Simulation summary

[r²SCAN] Y2BiWO8 in Cmmm, (010) surface, outermost layer 2 O, subsurface Y2BiWO4: work function = 5.98 eV
[r2SCAN with HSE06 band edges] Sr5Ge2N6 in C2/c, N vacancy, site 8f at 0.22 0.07 0.44: transition level above valence band (+3/+2) = 0.53 eV, transition level below conduction band (+3/+2) = 1.98 eV, transition level above valence band (+2/+1) = 0.77 eV, transition level below conduction band (+2/+1) = 1.74 eV, transition level above valence band (+1/0) = 1.98 eV, transition level below conduction band (+1/0) = 0.53 eV